band alignment (HSE06, as a correction to r²SCAN+rVV10) run on SiH (space group P-3m1, No. 164), (0001) surface plane finished: energy difference E_C − E(H⁺/H₂) at pH 7 (HSE06, vacuum scale) = 1.19 eV, VBM offset below the O₂/H₂O redox level at pH 7 (HSE06) = 0.32 eV, lower of the HER and OER driving forces at pH 7 for the most stable facet (HSE06) = 0.32 eV